Computed values

- adsorbed MoCl5 on the clean (001) surface of C54-TiSi2, molecular adsorbate, areal density 0.64 nm⁻²: r2SCAN+rVV10 (remark: the thin slab distorts; the surface is metastable, as it has a lower form; at best metastable, as a reacted form is lower in r2SCAN+rVV10) shortest Mo(adsorbate)-Ti(surface) bond length 3.11 angstrom, shortest Cl(adsorbate)-Ti(surface) bond length 2.34 angstrom, shortest Mo(adsorbate)-Si(surface) bond length 2.50 angstrom, largest change in Mo–Cl bond distance upon adsorption 0.352 angstrom